cubic perovskite SrSiO₃, Ni_Si center, site fraction 1/8 | DFT-LDA (remark: doubtful: it includes the strain energy of another functional's geometry) | substitutional energy: 8.00 eV
famatinite Cu₃SbS₄ in I-42m, #121, Re_Cu center (site 1 of 2), site fraction 1/12 | r2SCAN meta-GGA (remark: doubtful) | substitutional energy: 1.62 eV
ScOF in P41212, Se substituting for O, 1 in 16 | GAM (remark: doubtful: it includes the strain energy of another functional's geometry) | substitutional energy: 5.09 eV
Li₂SiO₃ in Cmc2₁, #36, Al_Si center, site fraction 1/6 | WC (remark: doubtful: it includes the strain energy of another functional's geometry) | substitutional energy: 2.62 eV